First-principles data

Sr3AgAl3 (C2/m) was studied in r2SCAN meta-GGA, where its avg. Bader vol. (Sr) equals 22.8 Å3, its avg. Bader vol. (Ag) equals 32.6 Å3 and its avg. Bader vol. (Al) equals 35.6 Å3.

Co₃(SeO₃)₃·H₂O (P-1) was studied in r²SCAN+U, where its maximum local spin magnetic moment μ_spin within a sphere equals 2.62 μB.

NiRh4Ir (C2/c) was studied in r2SCAN meta-GGA, where its total magnetic moment per atom equals 0.42 μ_B/atom.

La₂Pt₄GaAl₃ (P-4m2) was studied in r2SCAN meta-GGA (remark: elastically unstable), where its stiffness coefficient c11 equals 162 GPa, its stiffness coefficient c12 equals 87.2 GPa, its stiffness coefficient c13 equals 119 GPa, its stiffness coefficient c33 equals 157 GPa, its stiffness coefficient c44 equals 40.6 GPa and its stiffness coefficient c66 equals -11.4 GPa.

La₂CF (R-3m) was studied in r2SCAN meta-GGA, where its worst-axis ρ_0λ equals 20.2 ×10⁻¹⁶ Ω m².

Within r2SCAN meta-GGA, Rh₄Zn₂InSn (P4/mmm) is found to have an In 5p orbital occupancy per atom of 2.3, an indium 5p band centre (filled states only, Fermi level at zero) of -4.01 eV, a Sn 5s orbital occupancy per atom of 1.3, a tin 5s band centre (filled states only, Fermi level at zero) of -8.83 eV, a Sn 5p orbital occupancy per atom of 2.7 and a tin 5p band centre (filled states only, Fermi level at zero) of -4.53 eV.

Mg₇Pt₂Au₂ (Imm2) was studied in r2SCAN meta-GGA, where its modulus of rigidity (G) equals 30.1 GPa, its Young's modulus of elasticity equals 79.8 GPa, its negative ratio of transverse to axial strain equals 0.33, its theoretical density equals 7.93 g/cm^3, its bulk modulus equals 74.5 GPa and its universal anisotropy equals 0.98.

Within r2SCAN meta-GGA, Ba₂AuZnGe₂ (P-6m2) is found to have an electric field gradient V_zz at Ba of -6.78 ×10²¹ V/m², an asymmetry parameter η of the Ba EFG tensor of 0.00, an absolute value of the nuclear quadrupole coupling constant of barium of 38.7 MHz, a highest Ba NQR frequency of 19.4 MHz, an electric field gradient V_zz at Zn of 9.78 ×10²¹ V/m² and an asymmetry parameter η of the Zn EFG tensor of 0.00.

Within r²SCAN+rVV10 shifted to the HSE06 gap, KCrSnSe₄ (Pm) is found to have a refractive index n (λ → ∞) of 2.70, an electronic part of the relative permittivity (ε_el) of 7.28, an index of refraction n for 589 nm light of 3.02, a long-wavelength birefringence of 0.414, a 589 nm birefringence of 0.506 and a direct absorption onset at α = 1 μm⁻¹ of 1.60 eV.

NaBCl₄ (I-42m) was studied in r2SCAN meta-GGA, where its theoretical E_g equals 6.11 eV.

Within r²SCAN+rVV10, CsAg2PSe4 (I222) is found to have a m_h* along b of 0.39 m_0, a hole effective mass along the c axis of 0.50 m_0 and a hole effective mass along a of 0.52 m_0.

Within r2SCAN meta-GGA, Ba₃Sr₇Ga₄ (C2/m) is found to have a relative change in magnetic moment per unit volumetric strain, (dM/M)/(dV/V) of 1.19 and a bulk modulus of 18.0 GPa.